Simulation summary

Within DFT (LDA), Pt6CuSb (I4/mmm) is found to have a DOS near E_F (about ±0.4 eV) of 0.752 states/eV per atom.

AlPt12Fe3 (P4/mmm, no. 123) was studied in DFT-PBEsol, where its DOS near E_F (about ±0.4 eV) equals 0.853 states/eV per atom, its near-E_F spin polarization equals -4.53 % and its largest atomic spin magnetic moment equals 3.321 μB.

Within DFT (r2SCAN), Mg2Ga (P-62c) (at 4 GPa) is found to have a DOS near E_F (about ±0.4 eV) of 0.300 states/eV per atom.

Al9Rh5Cu (R3, no. 146) (at 9 GPa) was studied in hybrid DFT (HSE06), where its DOS near E_F (about ±0.4 eV) equals 0.327 states/eV per atom.

Bi5Cu4Y2 (I4/mmm, no. 139) (on the lattice of Y2Cu4Sb5) was studied in DFT-PBEsol, where its DOS near E_F (about ±0.4 eV) equals 0.293 states/eV per atom.

Cd7O3Te4 (R3m, no. 160) was studied in DFT (r2SCAN), where its DOS near E_F (about ±0.4 eV) equals 0.139 states/eV per atom.

Within rev-vdW-DF2, W3Zr3C5 (Cm, no. 8) (+2% biaxial strain in the (001) plane) is found to have a DOS near E_F (about ±0.4 eV) of 0.386 states/eV per atom, an energy difference ΔE with respect to the unstrained lattice of 13.07 meV/atom and a mean in-plane stress (negative in compression) of 8.216 GPa.

Pb5Ge4Si7 (Pm, no. 6) (+5.4% shear strain between [010] and [001]) was studied in DFT-PBEsol, where its DOS near E_F (about ±0.4 eV) equals 0.240 states/eV per atom, its energy difference ΔE with respect to the unstrained lattice equals 3.489 meV/atom and its τ_shear equals 0.769 GPa.

Hf3CdC2 (P63/mmc) (+2.4% biaxial strain in the (11-20) plane, other dimensions held) was studied in DFT-PBEsol, where its DOS near E_F (about ±0.4 eV) equals 0.404 states/eV per atom, its energy difference ΔE with respect to the unstrained lattice equals 18.32 meV/atom and its mean in-plane stress (negative in compression) equals 7.498 GPa.

Within HSE06+D3(BJ), ordered MoReS2.5Te0.5Se (Pm, no. 6) (+0.5% uniaxial strain along [100]) is found to have a DOS near E_F (about ±0.4 eV) of 0.308 states/eV per atom, an energy difference ΔE with respect to the unstrained lattice of 0.199 meV/atom and a uniaxial stress (tension positive) of 0.761 GPa.

Within DFT-PBEsol, Rh8Fe2NbZrMg4 (I4/mmm, no. 139) (remark: doubtful: the average over energy may be far from the value at the Fermi level itself, and can even change the other way) is found to have a DOS near E_F (about ±0.4 eV) of 0.483 states/eV per atom and a near-E_F spin polarization of -40.90 %.

Al7Cu6Co (P2/m, no. 10) (-1.5% biaxial strain in the (001) plane) was studied in r²SCAN+rVV10 (remark: doubtful: the k-mesh, or the interpolation on it, may be too coarse), where its DOS near E_F (about ±0.4 eV) equals 0.230 states/eV per atom.

Within DFT-PBEsol, Zr5RuN5 (C2/m, no. 12) (+3% uniaxial strain along [100]) is found to have a DOS near E_F (about ±0.4 eV) of 0.543 states/eV per atom and a uniaxial stress (tension positive) of 6.317 GPa.

Cr2P (Fm-3m) was studied in hybrid DFT (HSE06), where its DOS near E_F (about ±0.4 eV) equals 0.426 states/eV per atom, its near-E_F spin polarization equals -12.88 % and its largest atomic spin magnetic moment equals 3.343 μB.

VCr2CdO6 (R3, no. 146) (R3 order with 100% unlike pairs) was studied in DFT-PBEsol, where its DOS near E_F (about ±0.4 eV) equals 0.378 states/eV per atom, its near-E_F spin polarization equals 93.08 % and its largest atomic spin magnetic moment equals 2.507 μB.

Within DFT-PBEsol, SrPdSn2 (Pnma) (remark: doubtful) is found to have a DOS near E_F (about ±0.4 eV) of 0.414 states/eV per atom.